First-principles data

formula & symmetry & system & functional & remark & result \\
\hline
cleavage of one Al–I bond in adsorbed Al(N(CH$_{3}$)$_{2}$)I2 to give adsorbed Al(N(CH$_{3}$)$_{2}$)I and I on Al-terminated Al$_{3}$Ti(110) & - & - & optB88-vdW//rev-vdW-DF2 & this method puts whole depositions too far uphill & reaction energy E$_{rxn}$, non-interacting separate adsorbates 0.04 eV \\
tetragonal MoSi$_{2}$ & - & Ir substitutional on Mo (Ir$_\text{Mo}$) & r2SCAN & not checked against measurements & relaxation volume ΔV$_{rel}$ -0.6 Å³; biaxial strain coefficient of the formation energy, (001) plane, tensile strain positive -42 meV/%; strain derivative of the defect formation energy under uniaxial tension along [100] -16 meV/% \\
rutile (O$_{2}$Ti) & - & S substitutional on O (S$_\text{O}$) & r2SCAN with HSE06 band edges & a charge may not be stable; an unsure finite-size correction; the host's gap is unsure & trap level E$_{t}$ − E$_{v}$ (0/6+) 2.15 eV; trap depth E$_{c}$ − E$_{t}$ (0/6+) 1.23 eV \\
HfZrO4 & Pc & N migration by the interstitial mechanism, an ordered alloy, path: the lowest for long-range travel along one line, charge +3 & HSE06 & not checked against measurements & activation energy for migration 1.23 eV \\
AlCl3(ads) on Si0.5Ge0.5(100)-(2×1)-H, with two H per dimer, one on each atom & - & coverage 0.82 per nm², intact & r2SCAN+rVV10 & one random arrangement of the alloy & min. d(Al–H), adsorbate Al to surface H 1.80 Å; largest Al-Cl bond length change upon adsorption 0.045 Å \\
gas-phase electron-impact dissociative ionization CH$_{2}$CN + e⁻ → CH$_{2}$⁺ + CN + 2e⁻ & - & parent molecule: cyanomethyl radical & r2SCAN-D4//ωB97X-D3(BJ) & not checked against measurements & reaction threshold energy from thermochemistry at 0 K 16.52 eV \\
β-Ga$_{2}$O$_{3}$ (space group C2/m) doped with 3.2×10²¹ cm⁻³ W (8.33% substitution on the Ga sublattice) & - & ordered neutral dopants, site CN = 6 (O neighbors), undoped-host lattice (r2SCAN), site sym. m, w/o SOC & TASK on r2SCAN geometries & not checked against measurements & VBM shift upon doping, with host-core alignment -0.086 eV; spectral weight P$_{Km}$(k) of the valence band edge state 96 %; VBM weight on W 0.2 %; valence band edge spin splitting (minority minus majority) 0.030 eV; CBM shift upon doping, with host-core alignment 0.203 eV; remaining spectral weight at the bottom of the conduction band 89 % \\
AlN & - & C substitutional on N (C$_\text{N}$), charge +2, spin 1/2, about Cs symmetry, nucleus: Al with 4 N at 1.88 to 1.91 Å, 4.96 Å from the atom with the most spin, mean of 2 alike & PBEsol on HSE06 geometries & this charge is never the stable one; the ground state is unsure; the isotropic part lacks core polarization & ²⁷Al isotropic hyperfine coupling constant 6.92 MHz; axial part b of the aluminum-27 hyperfine interaction (A∥ = A$_{iso}$ + 2b) 1.40 MHz \\
H loss from CHNH$_{2}$* to give CNH$_{2}$* and H* on the N-terminated (10$\bar{1}$1) facet of epsilon-TaN & - & - & RPBE//rev-vdW-DF2 & not checked against measurements & reaction energy E$_{rxn}$, non-interacting separate adsorbates -0.27 eV \\
Al & Fm$\bar{3}$m, #225 & stretched along [100] with all other stress components relaxed to a constant 8 GPa hydrostatic pressure, stress and strain in excess of their hydrostatic values & r2SCAN & past the first instability in r2SCAN & lowest phonon frequency at 17.5% tensile strain (small-supercell wavevectors, translational modes excluded, negative if imaginary) -0.70 THz; lowest phonon frequency at 20% tensile strain (small-supercell wavevectors, translational modes excluded, negative if imaginary) -1.94 THz; lowest phonon frequency at 30% tensile strain (small-supercell wavevectors, translational modes excluded, negative if imaginary) -3.73 THz \\
NiAl & Pm-3m & antiphase boundary on (110), with a shift of 1/2[1-11], after sliding sideways from the ideal structure, under 2% tensile biaxial strain in the plane & PBEsol on r2SCAN geometries & the same calculation in r2SCAN missed its lab check & fault energy per unit area 505 mJ/m² \\
a C vacancy near the interface of SiO2 on the polar faces of 4H-SiC & - & 3.8 Å into the 4H-SiC from interface 1, the Si face, (0001), of 4H-SiC against SiO2, at a site bonded to 4 Si & TASK & one site in one model; shallow levels aren't counted & equilibrium charge state for E$_{F}$ = E$_{VBM}$ of 4H-SiC 2 e; thermodynamically stable charge state with the Fermi level at the 4H-SiC CBM -2 e \\
aqueous equilibrium [AsO3(OH)]²⁻ ⇌ [AsO4]³⁻ + H⁺ & - & - & ωB97M-V/C-PCM//B3LYP-D4 with no outer waters and a literature proton hydration energy & the same calculation in ωB97M-V/SMD missed its lab check & acid dissociation exponent at 25 °C 28.2 \\
S at the Ir(111)/Ti(0001) coincidence interface & - & Ir site, d = 1.6 Å from interface, 1.02 nm²/solute atom, surface cells 16:13, twist θ = 13.9°, ε(Ti) = 2.7% and 2.7% & r2SCAN & not checked against measurements; an idealized interface, with no sites tried inside the Ti; the interface's composition is only metastable; a lower structure may exist; a lower, rearranged form isn't counted & energy of the segregated solute minus that of the solute on a substitutional site in bulk Ir -1.56 eV \\
single Br atom on freestanding graphene with a pore formed by removing one C₆ ring and replacing the 6 edge atoms with N & - & - & HSE06-D3(BJ) on r2SCAN+rVV10 geometries & r2SCAN+rVV10 missed the one such barrier measured; may not be converged; partly strain, at r2SCAN+rVV10's lattice constant & energy of the penetration transition state with respect to the isolated atom 0.54 eV; energy relative to ½ Br2 (at the transition state for passing through) 1.69 eV \\
Br$_{2}$Zr & R$\bar{3}$, #148 & - & RPBE//rev-vdW-DF2 & has imaginary modes; open d shells are described poorly without a U; only collinear orders in a small cell were searched & total magnetic moment per formula unit 0.33 μB; max. atomic moment 0.30 μB \\